Simulation summary

crystal	symmetry	case	method	remark	transition level above valence band (0/-1) [eV]	transition level below conduction band (0/-1) [eV]	transition level above valence band (-1/-2) [eV]	transition level below conduction band (-1/-2) [eV]
Bi1 Sb1 Te3	P2/m	point defect Li_Sb, alloy with an ordered atomic arrangement	HSE06 + a hydrogenic model with r2SCAN's band mass	an unsure finite-size correction; spin-orbit coupling matters here, and is left out; this method missed its lab check	0.00	0.63	0.00	0.63